When the reaction PH3(g) → PH2* + H* (dissociative adsorption; PH2 goes to the Ga atom and H to the P atom) at two bonded surface atoms (bare Ga and bare P) on clean In0.5Ga0.5P(110) (1.36 nm² cell) is calculated with HSE06-D3(BJ)//r2SCAN+rVV10 (remark: not checked against measurements; one random arrangement of the alloy), the adsorption energy before reaction (negative if bound) is -0.93 eV and the reaction energy (from the separated reactants to the product) is -0.95 eV. When the gas-phase reaction SiH2Me2 + NH3 → SiH2Me(NH2) + CH4 is calculated with transition-state theory on CCSD(T)//PBE0-D3(BJ) (remark: not checked against measurements; the barrier from the reactants' complex may be much higher), the log10 of the rate per molecule in s⁻¹ under 100 Pa of the co-reactant (200 °C) is -20.6, the log10 of the rate per molecule in s⁻¹ under 100 Pa of the co-reactant (300 °C) is -16.4 and the log10 of the rate per molecule in s⁻¹ under 100 Pa of the co-reactant (400 °C) is -13.5. When the point defect Gd_Si in α-quartz silica is calculated with DD-RSH-CAM, the distance from the Gd atom to its nearest neighbour, O (charge +3) is 2.08 Å, the displacement of the Gd atom from the lattice site (charge +3) is 2.50 Å, the distance from the Gd atom to its nearest neighbour, O (charge +1) is 2.10 Å, the displacement of the Gd atom from the lattice site (charge +1) is 1.57 Å, the distance from the Gd atom to its nearest neighbour, O (charge 0) is 2.05 Å and the displacement of the Gd atom from the lattice site (charge 0) is 0.27 Å. When the reaction 3 Al3Ti(s) + AlH3(N(CH3)3)(g) → AlN(s) + 3 TiC(s) + 9 Al(s) + 6 H2(g) is calculated with r2SCAN+rVV10//rev-vdW-DF2 (remark: this method missed its lab check, putting depositions too far uphill), the electronic reaction energy is -2.65 eV, the reaction free energy with each gas at 1 bar (200 °C) is -6.51 eV, the reaction free energy with each gas at 1 bar (300 °C) is -7.09 eV and the reaction free energy with each gas at 1 bar (400 °C) is -7.68 eV. When the gas-phase dissociation InCl(NH2) → In(NH2) + Cl is calculated with B2GP-PLYP-D3(BJ)//ωB97X-D3(BJ) (remark: not checked against measurements), the bond dissociation energy at 0 K is 2.18 eV. We ran ωB97M-V/SMD//B3LYP-D4 on the transition state in the aqueous cleavage of the Si-O bond of Si(CH3)3-OSi(OH)3 (a cluster model of a silylated oxide or low-k film) by water (helped by acetic acid) (3 further explicit waters, etchant at 1 mol/L, direct path with no adduct; at this point: Si-O forms, Si-O breaks and H transfer) and found that its Si-O Wiberg bond order (bond to the leaving group) is 0.37, its intrinsic atomic orbital charge on the central Si is 1.49 e, its intrinsic atomic orbital charge on the leaving O is -0.90 e and its Si-O Wiberg bond order (forming bond) is 0.32. When the aqueous cleavage of the Ge-O bond of GeH3-OH by HF (3 further explicit waters, etchant at 1 mol/L, associative path) is calculated with ωB97M-V/SMD//B3LYP-D4 (remark: this method missed its lab check; the change with temperature is unreliable), the Gibbs energy barrier at 80 °C (largest rise from the reactants or any minimum reached first) is 74.6 kJ/mol and the log10 of the Eyring rate per bond in s⁻¹ (80 °C, 1 mol/L of etchant) is 1.8. We ran DFT (r2SCAN) on an In atom (bonded to 5 O; 3.20 Å from the defect) at interstitial H (charge -1; as H on metal; nearest metals Zn at 1.6 Å, Ga at 1.8 Å, In at 3.0 Å, In at 3.2 Å and Zn at 3.3 Å) in In-Ga-Zn oxide (amorphous, 2:1:1 metal atomic ratio) (remark: not checked against measurements; a learned potential made the glass; usually not the lowest form at this charge; without the cell's charged background, about 0.2 eV higher per unit of positive charge; with the core hole its sign may differ) and found that its initial-state In 1s binding-energy shift (relative to its element's mean in the defect-free film) is 0.64 eV and its initial-state In 1s binding-energy shift (relative to the same atom without the defect) is -0.04 eV.